Computed values

Task: estimate the r²SCAN shifted to the HSE06 gap result for Tl2AuF8 (space group C2/m).
Answer: computed onset above band gap 0.50 eV, onset of direct absorption at 10 per μm 2.53 eV, direct absorption at 589 nm 1.1 per μm and efficiency of an ideal solar cell 0.5 μm thick by direct absorption 19.8 %

Task: estimate the r²SCAN+rVV10 shifted to the HSE06 gap result for Sr2InSe4 (space group P-1).
Answer: computed onset above band gap 0.09 eV, onset of direct absorption at 10 per μm 3.33 eV, direct absorption at 589 nm 1.2 per μm and efficiency of an ideal solar cell 0.5 μm thick by direct absorption 20.1 %

Task: estimate the r²SCAN shifted to the HSE06 gap result for Ba₃O₂(PO₄) (space group Cm).
Answer: computed onset above band gap 0.00 eV, onset of direct absorption at 10 per μm 2.44 eV, direct absorption at 589 nm 0.00 per μm and efficiency of an ideal solar cell 0.5 μm thick by direct absorption 13.6 %

Task: estimate the r²SCAN shifted to the HSE06 gap with spin–orbit coupling result for CsBiSeS (space group R3m).
Answer: computed onset above band gap 0.46 eV, onset of direct absorption at 10 per μm 2.02 eV, direct absorption at 589 nm 14 per μm and efficiency of an ideal solar cell 0.5 μm thick by direct absorption 19.1 %

Task: estimate the r²SCAN+rVV10 shifted to the HSE06 gap result for Sr₈As₅Br (space group I4̄).
Answer: computed onset above band gap 0.13 eV, onset of direct absorption at 10 per μm 2.40 eV, direct absorption at 589 nm 2.1 per μm and efficiency of an ideal solar cell 0.5 μm thick by direct absorption 21.5 %

Q: What does r²SCAN+rVV10 shifted to the HSE06 gap give for AgUCl6 (space group C2/m)?
A: The computed onset above band gap is 0.06 eV, the onset of direct absorption at 10 per μm is 2.69 eV, the direct absorption at 589 nm is 0.00 per μm and the efficiency of an ideal solar cell 0.5 μm thick by direct absorption is 11.4 %.

Q: What does r²SCAN shifted to the HSE06 gap give for Li₅SbS (space group P4/mmm)?
A: The computed onset above band gap is 1.45 eV, the onset of direct absorption at 10 per μm is 3.34 eV, the direct absorption at 589 nm is 0.13 per μm and the efficiency of an ideal solar cell 0.5 μm thick by direct absorption is 5.1 %.

Q: What does r²SCAN shifted to the HSE06 gap give for Na₂NpVO₆ (space group C2/m)?
A: The computed onset above band gap is 0.10 eV, the onset of direct absorption at 10 per μm is 2.88 eV, the direct absorption at 589 nm is 0.00 per μm and the efficiency of an ideal solar cell 0.5 μm thick by direct absorption is 7.9 %.

Task: estimate the r²SCAN+rVV10 shifted to the HSE06 gap result for K₂ScNpS₄ (space group P2/m).
Answer: computed onset above band gap 0.02 eV, onset of direct absorption at 10 per μm 2.09 eV, direct absorption at 589 nm 11 per μm and efficiency of an ideal solar cell 0.5 μm thick by direct absorption 31.6 %

Q: What does r²SCAN shifted to the HSE06 gap give for Na₃LaPu₂S₆ (space group C2/m)?
A: The computed onset above band gap is 0.57 eV, the onset of direct absorption at 10 per μm is 3.69 eV, the direct absorption at 589 nm is 0.00 per μm and the efficiency of an ideal solar cell 0.5 μm thick by direct absorption is 7.8 %.

Q: What does r²SCAN+rVV10 shifted to the HSE06 gap give for Nd2Br5 (space group P21/m) (remark: 4f levels left out)?
A: The computed onset above band gap is 0.21 eV, the onset of direct absorption at 10 per μm is 1.90 eV, the direct absorption at 589 nm is 15 per μm and the efficiency of an ideal solar cell 0.5 μm thick by direct absorption is 23.2 %.

Q: What does r²SCAN+rVV10 shifted to the HSE06 gap give for PbGeI4 (space group C2/m)?
A: The computed onset above band gap is 0.24 eV, the onset of direct absorption at 10 per μm is 3.31 eV, the direct absorption at 589 nm is 0.00 per μm and the efficiency of an ideal solar cell 0.5 μm thick by direct absorption is 5.4 %.

Q: What does r²SCAN shifted to the HSE06 gap with spin–orbit coupling give for SrBiAuTe₃ (space group P2₁/m)?
A: The computed onset above band gap is 0.46 eV, the onset of direct absorption at 10 per μm is 1.51 eV, the direct absorption at 589 nm is 40 per μm and the efficiency of an ideal solar cell 0.5 μm thick by direct absorption is 6.1 %.

Task: estimate the r²SCAN+rVV10 shifted to the HSE06 gap result for Na3PaSe4 (space group Cmmm).
Answer: computed onset above band gap 0.21 eV, onset of direct absorption at 10 per μm 2.62 eV, direct absorption at 589 nm 0.00 per μm and efficiency of an ideal solar cell 0.5 μm thick by direct absorption 12.2 %

Q: What does r²SCAN+U shifted to the HSE06 gap give for Ca₂NiAsO₆ (space group P2₁/m)?
A: The computed onset above band gap is 0.08 eV, the onset of direct absorption at 10 per μm is 1.32 eV, the direct absorption at 589 nm is 23 per μm and the efficiency of an ideal solar cell 0.5 μm thick by direct absorption is 30.1 %.

Task: estimate the r²SCAN+U shifted to the HSE06 gap result for CeZrV₂O₆ (space group R3).
Answer: computed onset above band gap 0.03 eV, onset of direct absorption at 10 per μm 2.05 eV and efficiency of an ideal solar cell 0.5 μm thick by direct absorption 13.9 %

Task: estimate the r²SCAN shifted to the HSE06 gap with spin–orbit coupling result for K₄US₅ (space group I4).
Answer: computed onset above band gap 0.20 eV, onset of direct absorption at 10 per μm 2.65 eV, direct absorption at 589 nm 0.00 per μm and efficiency of an ideal solar cell 0.5 μm thick by direct absorption 16.7 %

Task: estimate the r²SCAN+rVV10 shifted to the HSE06 gap result for SrPbSe₂ (space group P4/mmm).
Answer: computed onset above band gap 0.20 eV, onset of direct absorption at 10 per μm 2.11 eV, direct absorption at 589 nm 9.8 per μm and efficiency of an ideal solar cell 0.5 μm thick by direct absorption 27.8 %

Task: estimate the r²SCAN+rVV10 shifted to the HSE06 gap result for Ba2PtUS6 (space group I4/m).
Answer: computed onset above band gap 0.23 eV, onset of direct absorption at 10 per μm 2.32 eV, direct absorption at 589 nm 1.4 per μm and efficiency of an ideal solar cell 0.5 μm thick by direct absorption 20.5 %

Task: estimate the r²SCAN+rVV10 shifted to the HSE06 gap result for layered monoclinic GeSe₂.
Answer: computed onset above band gap 0.24 eV, onset of direct absorption at 10 per μm 3.05 eV, direct absorption at 589 nm 0.00 per μm and efficiency of an ideal solar cell 0.5 μm thick by direct absorption 9.4 %

Q: What does r²SCAN+rVV10 shifted to the HSE06 gap give for Na3La2TmTe6 (space group C2/m) (remark: 4f levels left out)?
A: The computed onset above band gap is 0.75 eV, the onset of direct absorption at 10 per μm is 2.88 eV, the direct absorption at 589 nm is 0.00 per μm and the efficiency of an ideal solar cell 0.5 μm thick by direct absorption is 6.3 %.

Q: What does r²SCAN+rVV10 shifted to the HSE06 gap give for CuGa₃As₂Te₂ (space group P4̄m2)?
A: The computed onset above band gap is 0.08 eV, the onset of direct absorption at 10 per μm is 1.98 eV, the direct absorption at 589 nm is 12 per μm and the efficiency of an ideal solar cell 0.5 μm thick by direct absorption is 27.6 %.

Q: What does r²SCAN shifted to the HSE06 gap with spin–orbit coupling give for BiInSe (space group Pnma)?
A: The computed onset above band gap is 0.15 eV, the onset of direct absorption at 10 per μm is 1.08 eV, the direct absorption at 589 nm is 28 per μm and the efficiency of an ideal solar cell 0.5 μm thick by direct absorption is 16.1 %.

Q: What does r²SCAN+rVV10 shifted to the HSE06 gap give for Mg₃Sb₂ (space group C2/m)?
A: The computed onset above band gap is 0.79 eV, the onset of direct absorption at 10 per μm is 2.06 eV, the direct absorption at 589 nm is 12 per μm and the efficiency of an ideal solar cell 0.5 μm thick by direct absorption is 12.2 %.